crystal & system & method & remark & log10 θ_mol,eq (fractional, non-reactive) at 250 °C \\
\hline
amorphous HfO2 with 6.7 OH/nm² & trichloro(cyclopentadienyl)hafnium adsorbed on a full inhibitor layer of acetylacetone (enol) (bound by Hacac + OH* → C5H7O2* + H2O; 3.3 per nm²), less one molecule per cell,, 1.19 nm² slab cell, gas phase at 10 Pa & transition-state theory on rev-vdW-DF2//r2SCAN+rVV10 & not checked against measurements; one patch of a glass that a learned potential made; with estimated vibrations & -10.6 \\